Computed values

Crystal  Symmetry  Case  Functional  Remark  on-site magnetic moment of Re in the +1 charge state, integrated over the PAW sphere [μB]  on-site magnetic moment of Re in the 0 charge state, integrated over the PAW sphere [μB]  on-site magnetic moment of Re in the -1 charge state, integrated over the PAW sphere [μB]  on-site magnetic moment of Re in the -2 charge state, integrated over the PAW sphere [μB]
ferroelectric LiTaO3  R3c  Re on Ta's site  r2SCAN  the spin is unsure  0.75  1.55  2.36  1.82